| Compound | Space group | Theory | Shear modulus [GPa] | Young's modulus [GPa] |
|---|---|---|---|---|
| MoAlGe | P3212 | r2SCAN | 121 | 295 |
| trigonal CdPtTe₂Cl₂ | P3̄m1 | r²SCAN+rVV10 | 15 | 38 |
| orthorhombic RuIr₂ZnGa₂SnGe | Pnn2 | r2SCAN | 73 | 189 |
| monoclinic V₄NiB₄ | C2/m | r2SCAN | 220 | 524 |
| orthorhombic Tl₂Ni₂O₇ | Imma | r²SCAN+U | 94 | 244 |
| tetragonal TlCuCd₂Sb₂S₆ | I4̄2m | r2SCAN | 14 | 36 |
| rhombohedral LiVO₃ | R3c | PBEsol | 45 | 119 |
| AlP | P42/mnm | r2SCAN | 35 | 92 |
| ZnCoAlO4 | P4122 | r²SCAN+U | 103 | 267 |
| trigonal ZnAlSbTe | P3m1 | r²SCAN+rVV10 | 28 | 71 |
| monoclinic Ca₄ZnSi₇ | C2 | r2SCAN | 46 | 112 |
| orthorhombic MgBe₂O₃ | Cmc2₁ | r2SCAN | 105 | 265 |